DFT-r2SCAN predicts that a Be substitutional on Hf in monoclinic hafnium oxide (charge -2, C1 symmetry, atom: the defect's Be, with 3 O and 1 Hf as neighbours) has a largest eigenvalue of the on-site force-constant matrix (all other atoms held fixed) of 26.0 eV/Å², a second-largest eigenvalue of the single-atom Hessian (all other atoms frozen) of 16.3 eV/Å² and a minimum principal value of the onsite force-constant tensor Φ_ii (all other atoms clamped) of 7.97 eV/Å².